Simulation summary

* Sc3RuAg2 (P4/mmm), +2% uniaxial strain along [001]: PET-OMat-S (machine-learned potential) min. optical phonon freq. at Γ (imag. as negative) 72.48 cm^-1
* SrBaGe2O6 (Fm-3m): MACE-MPA-0 (machine-learned potential) min. optical phonon freq. at Γ (imag. as negative) 95.34 cm^-1
* AlNiSc2 (P4/mmm): DFT (PBEsol) min. optical phonon freq. at Γ (imag. as negative) 119.1 cm^-1
* SnSb2Te4 (R-3m): rVV10 min. optical phonon freq. at Γ (imag. as negative) 32.94 cm^-1
* InYLiCa (F-43m), with the lattice vectors of CaLiScIn: SevenNet-l3i5 (machine-learned potential) min. optical phonon freq. at Γ (imag. as negative) 106.5 cm^-1
* YTi3Al8 (R3m): MACE-MPA-0 (machine-learned potential) min. optical phonon freq. at Γ (imag. as negative) 71.03 cm^-1
* OsNaO3 (R-3c): DFT (r2SCAN) min. optical phonon freq. at Γ (imag. as negative) 98.01 cm^-1
* PbMgSr2Te4 (P2/m): DFT (PBEsol) min. optical phonon freq. at Γ (imag. as negative) 39.31 cm^-1, relative permittivity ε_r (electronic contribution, averaged over directions) 8.869, n_∞ (orientational average) 2.978